Computed values

formula, symmetry, method, N(E) within ~0.2 eV of EF [states/eV per atom]
A15 V3Sn, "Pm-3n, No. 223", LAK, 1.263